Computed values

A (101̄1)-oriented surface of ZnBiF₆ (P3̄1c) (F termination above F, F and Bi) was studied in r2SCAN meta-GGA, where its work function equals 8.57 eV.
A (101̄1)-oriented surface of Al₈ScY₃ (R3m) (a half-occupied layer of Al termination above Y, 3 Al and Sc) was studied in r2SCAN meta-GGA, where its work function equals 3.64 eV.